Nb2RuAl3 (P63/mmc) by LDA => formation energy per atom -0.46 eV atom⁻¹
Cd4Mg3S6Se (Cm, no. 8), substitutional As on the S site (As_S) (site 2 of 6), 1 in 12 by r²SCAN => cell length a 13.77 Å, unit cell dimension b 4.150 Å, lattice parameter c 12.28 Å, mean dopant–neighbour distance over the 4 closest atoms 2.621 Å, volume change per atom 1.313 %
MoNbZr (Imma, no. 74) by HSE06 => electronic density of states near the Fermi level (within about 0.4 eV) 0.908 states/eV per atom, modulus of rigidity (Hill average) 53.13 GPa, modulus of elasticity (Hill average) 144.9 GPa, polycrystalline Poisson's ratio ν (Hill average) 0.363
AsFeO4 (C2, no. 5), neutral As on the Fe site (As_Fe), 24-atom cell by r²SCAN => total spin magnetic moment of the cell 5 μ_B, largest single-site spin moment (m_max) 3.890 μ_B
B2CrTa (Pm, no. 6) by PBEsol+DMFT => largest long-lived d-shell local moment in the paramagnetic state 0.259 μ_B, maximum short-time (τ = 0) d-shell moment 1.874 μ_B, m*/m_band 1.195
CaPS3 (R-3), sheet, 3 layers by HSE06+D3 => calculated E_g^dir 3.966 eV
As4CaPd6 (P-6m2, no. 187), substitutional Zn on the As site (Zn_As) (9-fold site), 1 in 12 by optB88-vdW => electronic density of states near the Fermi level (within about 0.4 eV) 0.490 states/eV per atom
B6Co21Mn2 (Fm-3m, no. 225), substitutional Ga on the B site (Ga_B), 1 in 6 by HSE06 (remark: doubtful: it includes the strain energy of another functional's geometry) => ΔE_sub 1.91 eV
Cu3Pt (100) (I4/mmm, no. 139), 3.7 Å film by r²SCAN => average nearest-neighbor distance 2.517 Å, film thickness t from the outermost nuclear positions 1.985 Å, minimum nearest-neighbour distance 2.516 Å
CuNb2Se6 (C2/m, no. 12), two-dimensional crystal, 1 layer by vdW-DF-cx => vacuum work function 5.18 eV
Ni2P2Ta, thin (11-20)-oriented layer, about 15 Å thick (on the ordered crystal's own axes), with Pt for the outermost Ni by SCAN+rVV10 => vacuum work function 5.08 eV
MoN3NbZr (P-3m1, no. 164) by r²SCAN => cell length a 3.001 Å, lattice parameter c 16.70 Å